DFT results

At the r2SCAN+rVV10 level, interstitial F in rhombohedral germanium telluride shows a r_min(F–Ge), charge state q = +1 of 1.91 Å.
At the r2SCAN+rVV10 level, a F-for-Se substitution in cristobalite-like germanium diselenide (I4̄2d) shows a r_min(F–Ge), charge state q = +1 of 2.01 Å, an off-center displacement of F (charge state +1) of 0.97 Å, a r_min(F–Ge), charge state q = 0 of 1.78 Å, an off-center displacement of F (charge state 0) of 0.90 Å, a r_min(F–Ge), charge state q = -1 of 1.77 Å and an off-center displacement of F (charge state -1) of 1.09 Å.
At the r2SCAN level, interstitial F in germanium (Ge) shows a r_min(F–Ge), charge state q = +1 of 1.92 Å.
According to DD-RSH-CAM, interstitial F in hexagonal germania (remark: this charge state isn't settled) has a r_min(F–Ge), charge state q = 0 of 1.74 Å and a r_min(F–Ge), charge state q = -1 of 1.94 Å.